| crystal | case | method | calculated widest gap near the Fermi level [eV] | calculated gap between filled and empty levels [eV] |
|---|---|---|---|---|
| cotunnite-type CaH$_2$ | neutral H self-interstitial (H$_{\mathrm{i}}$), 24-atom supercell | r2SCAN | 1.937 | 0.687 |